Simulation summary

We ran r2SCAN+rVV10 on a neutral In vacancy in In(TeO3)Cl in P21/c (In-rich) and found that its formation energy before geometry optimization is 10.06 eV and its net moment change is 1 μB.

We ran r²SCAN on the (110) surface of Sr4CaO5 in I4/m (ending in SrO over SrO and CaO) and found that its surface energy γ is 1.01 J/m².

We ran HSE on the Mg_Si–H_i complex in α-quartz silicon dioxide in P3221 (remark: the host may rearrange around Mg_Si–H_i(+1)) and found that its total spin moment for q = +1 is 0 μB.

When In7GaO12 in C2/c is calculated with r2SCAN with HSE06 band edges, the p-type doping limit above the VBM is 1.10 eV and the n-type doping limit below the CBM is -2.03 eV.